Computed values

Calculations on ZrCo4Al5 in P4/mmm, tetragonal with hybrid DFT (HSE06) yield an electronic DOS in a window of about ±0.2 eV centered on the Fermi energy of 0.170 states/eV per atom. Calculations on HfZr2PtAu2Al3 in Amm2 (-4.5% biaxial strain in the (001) plane) with rSCAN yield an electronic DOS in a window of about ±0.2 eV centered on the Fermi energy of 0.314 states/eV per atom.